{"formula": "TiIr₂Zn", "sg": "No. 225", "xc": "DFT-HSE06", "volume [Å³ per atom]": 14.0}
{"formula": "WOs3B8", "sg": "P63/mmc", "xc": "phonons alone in r2SCAN, at 300 K", "mean free path of electrons at 300 K in r2SCAN [nm]": 16.1}
{"formula": "NbAu₄", "sg": "No. 87", "xc": "DFT-r2SCAN", "density [g/cm³]": 16.74, "energy above competing phases [meV/atom]": 61, "cohesive energy [eV/atom]": 4.06, "states at Fermi level [per eV per atom]": 0.44}
{"formula": "V2WO6", "sg": "P-31m", "xc": "r2SCAN+U with independent particles and r2SCAN+U's gap, where absorption reaches 1 per μm", "remark": "by direct transitions alone, 0.31 eV above the indirect gap", "photon energy at which absorption reaches 1 per μm [eV]": 0.97}
{"formula": "B₃N₃H₆", "sg": "No. 96", "xc": "r2SCAN+rVV10", "bulk modulus [GPa]": 10}
{"formula": "ZrPtSi", "sg": "No. 216", "case": "carriers: holes", "xc": "PBEsol, with the gap widened to HSE06's", "electronic permittivity with the gap widened to HSE06's": 14.8, "static permittivity with the gap widened to HSE06's": 18.9}
{"formula": "Zr₈N₅", "sg": "No. 115", "xc": "isotropic Eliashberg theory in r2SCAN", "superconducting temperature by isotropic Eliashberg theory [K]": 0.4}
{"formula": "Ba₂LaAgTi₄O₁₂", "sg": "No. 38", "xc": "r2SCANh", "remark": "without LO-TO splitting", "top optical phonon [cm⁻¹]": 834}
{"formula": "TlYTe4", "sg": "P4/nmm", "case": "(114) surface", "xc": "r2SCAN+rVV10", "surface energy [J/m²]": 0.40}
{"formula": "ScGa₂RhO₆", "sg": "No. 11", "xc": "G0W0@r2SCAN (with r2SCAN's spin-orbit coupling added)", "calculated least direct gap by G0W0 with spin-orbit coupling [eV]": 3.34, "calculated excess of the least direct gap over the band gap by G0W0 with spin-orbit coupling [eV]": 0.08}
{"formula": "ordered Rb₁.₅K₀.₅LiFeF₆", "sg": "No. 224", "xc": "r2SCAN, quasi-harmonic to first order", "mean linear thermal expansion at 300 K by r2SCAN [10⁻⁶/K]": 38.4, "mean Grüneisen parameter at 300 K by r2SCAN": 2.03, "thermal pressure coefficient at 300 K by r2SCAN [MPa/K]": 5.45}
{"formula": "θ-aluminum(III) oxide", "sg": "No. 12", "case": "temperature: 300", "expt.": "Al2O3 (corundum, R-3c): thermal conductivity 0.3 W/(cm K), or 30 W/(m K) (in the basal plane, 298 K)", "xc": "DFT-r2SCAN", "lattice thermal conductivity in its best direction at 300 K by the Boltzmann equation in r2SCAN [W/(m K)]": 49.72, "mean lattice thermal conductivity with one isotope of each element at 300 K by the Boltzmann equation in r2SCAN [W/(m K)]": 37.99, "share of the heat-carrying phonons' scattering that is by four-phonon collisions at 300 K by the Boltzmann equation in r2SCAN [%]": 3.2, "free path beyond which half of the heat is carried at 300 K by the Boltzmann equation in r2SCAN [nm]": 51.9, "lattice thermal conductivity along a at 300 K by the Boltzmann equation in r2SCAN [W/(m K)]": 28.30, "lattice thermal conductivity along b at 300 K by the Boltzmann equation in r2SCAN [W/(m K)]": 49.72}
{"formula": "Mg₂IrTcO₆", "sg": "No. 2", "xc": "DFT-r2SCAN", "largest atomic moment [μB]": 1.40, "magnetisation [T]": 0.00, "lead of parallel spins over the best other order [meV per magnetic atom]": -178}
{"formula": "WMo₂O₆", "sg": "No. 162", "case": "carriers: both", "xc": "DFT-HSE06", "remark": "without spin-orbit coupling", "least vertical distance from the electrons' band to the next, near its edge, in HSE06, up to 5 eV [eV]": 0.00, "hole mass in HSE06, in the lightest direction [mₑ]": 1.20, "hole mass in HSE06, in the heaviest direction [mₑ]": 3.20, "assured density-of-states mass of the holes in HSE06 [mₑ]": 2.42, "complexity factor of the holes in HSE06": 1.3, "assured complexity factor of the holes in HSE06": 1.3}
{"formula": "ordered Hf₀.₅Zr₀.₅As", "sg": "No. 166", "xc": "DFT-r2SCAN", "energy of formation [eV per atom]": -1.17}
{"formula": "Li4Ta3NbO12", "sg": "R3", "xc": "DFT-r2SCAN", "volume [Å³ per atom]": 10.5}